Ni4N (space group Pm-3m), -1.2% biaxial strain in the (001) plane; SCAN (remark: doubtful: the cells may be in different spin or electronic states, so their differences needn't come from the stated change); density of states within about 0.2 eV of the Fermi level: 1.348 states/eV per atom; spin polarisation near the Fermi level: -57.40 %; largest spin moment on one atom: 0.831 μB
Pb4HgS2Se3 (space group R3m, No. 160); GGA-PBEsol; hole mass (harmonic mean over directions): 0.579 m_e
Mo2Al3 (space group Fdd2, No. 43); PET-OMAD-S (machine-learned potential); bulk modulus: 153 GPa
Hg4SeTe3 (space group R3m, No. 160); DFT-LDA; volume: 32.4 Å³/atom
HfTaN (space group P3m1); HSE; density of states within about 0.2 eV of the Fermi level: 0.190 states/eV per atom; mean Fermi velocity: 5.606 10⁵ m/s
Ba5RaAs3I3 (space group Cm, No. 8); N12-SX (remark: doubtful: it includes the strain energy of another functional's geometry); energy of mixing from Ra2AsI and Ba2AsI in the R-3m structure: 1.679 meV/atom
WSTe (space group R3m, No. 160), -1% biaxial strain in the (0001) plane; SevenNet-0+D3(BJ) (machine-learned potential); volume: 19.9 Å³/atom
Sn4S5 (space group I4/m, No. 87); PBEsol+D3(BJ); volume: 22.9 Å³/atom